## Zr3S (Cmcm), (010) surface, 5.0 Å film
HSE06 results
WF: 3.92 eV

## CoCuInBi (Pmc2_1), (010) slab, 11.0 Å slab
BEEF-vdW results
WF: 4.39 eV

## MnNi2Al3, (110)-oriented film, ~8 Å thick, outermost Al replaced by In
HSEsol results
WF: 4.36 eV

## Bi2In2Sb2Te9, Bi-site Cd in a sheet, 1 of 4 replaced
PBEsol results
remark: doubtful
WF: 5.16 eV

## Sc2Ge (P4/nmm), (001) slab, 7.4 Å slab
r²SCAN results
WF: 3.14 eV

## Nb5GaSn2 (C2/c), (010) surface, 10.6 Å film
PBEsol results
WF: 4.37 eV

## Ni6BSn2 (Fm-3m), (111) slab, 13.0 Å slab
PBEsol results
WF: 4.83 eV

## TiTa2Ru4Al (R-3m), (11-20) slab, 8.7 Å slab
WC results
WF: 4.38 eV

## SrCoSi (P4/nmm), (100) slab, 7.7 Å slab
HSEsol results
WF: 3.32 eV

## IrAu8 (I4/mmm), (110) slab, 12.2 Å slab
BEEF-vdW results
WF: 5.30 eV

## NbWS2Te2, neutral S-on-Te antisite (next to 2 Nb and 1 W) in a sheet, 36-atom supercell
SOGGA results
remark: doubtful
WF: 4.97 eV

## BaCuCrTe3 (P2_1/m), (010) slab, 6.3 Å slab
optB88-vdW results
WF: 3.68 eV

## Nb2Te3 (C2/m), (100) slab, 12.4 Å slab
HSE06 results
WF: 4.74 eV

## RuRhCo (I4mm), (110) slab, 9.3 Å slab
r²SCAN results
remark: doubtful
WF: 4.78 eV

## NbV2Mo (P4/mmm), (110) slab, 8.7 Å slab
HSE12 results
WF: 4.69 eV

## Ag4Zn5Al (P4/mmm), (110) slab, 5.9 Å slab
HISS results
WF: 4.37 eV

## CaPt2In (P63/mmc), (10-10) surface, 11.8 Å film
r²SCAN+SOC results
WF: 3.71 eV

## WRh (Pmma), (100) surface, 11.0 Å film
r²SCAN results
WF: 4.86 eV

## ZrSnSe4, Zr-site Y in a sheet, 1 of 4 replaced
LDA results
WF: 6.37 eV

## Co4Ga3Al (P4/mmm), (110) surface, 10.0 Å film
HSE06 results
WF: 4.82 eV

## MgYTl, (10-10) film, about 13 Å thick, with Au for the outermost Tl
LDA results
WF: 3.29 eV

## Co2Ni3Cu (P-3m1), (0001) surface, 6.1 Å film
PBEsol results
WF: 5.01 eV

## Ta3Cu2Al3 (P3m1), (11-20) slab, 6.5 Å slab
r²SCAN results
WF: 4.39 eV

## CoRhAs2 (P2_1/m), (010) slab, 7.0 Å slab
PBEsol results
WF: 5.13 eV